Simulation summary

W substituting for Ga, with H added, near the a-HfO2/a-InGaZnO4 interface, 6.1 Å from interface 1 on the amorphous InGaZnO4 side | HISS (remark: one site in one model; shallow levels aren't counted; includes a wider rearrangement of the stack) | stable defect charge from VBM to CBM of amorphous InGaZnO4: 4 e
Ti on Ga's site near the interface of amorphous Al2O3 on amorphous InGaZnO4, 0.5 Å into the amorphous InGaZnO4 from interface 2, at a site bonded to 5 O | r²SCAN (remark: one site in one model; shallow levels aren't counted) | stable defect charge from VBM to CBM of amorphous InGaZnO4: 1 e